Computed values

With transition-state theory on r2SCAN+rVV10, we obtain for H2 adsorbed on methylated amorphous SiO2 (a model of SiOCH), with 2.8 Si-CH3 and 1.4 OH per nm², carrying the product of O-H* + Ru(PhEt)(Et-chd) → O-Ru(PhEt)(Et-chd·H)* (1.45 nm² cell, gas at 10 Pa) (remark: not checked against measurements; one patch of a glass that a learned potential made; the slab may have a lower form) a log10 of the equilibrium fractional coverage by the intact molecule, ignoring reactions (250 °C) of -6.9.